Q: What does HSEsol give for ordered TcGa0.5Al0.5Ge0.5Si0.5 [P4mm, No. 99]?
A: The net moment is 0.00 μB per atom.

Q: What does DFT-r2SCAN give for ordered ScInTe1.5Se0.5 [R-3m, No. 166]?
A: The net moment is 0.00 μB per atom.